Computed values

crystal	space group	functional	volume [Å³/atom]
GaIn₂NAs₂	#119	PBE+D3(BJ)	21.9
Ru2Al3	I4/mmm	DFT-LDA	13.2
ScAlN₂O₈	#5	GGA-PBE	11.1
Pb₂Bi₂Se₅	#164	r²SCAN+rVV10	29.1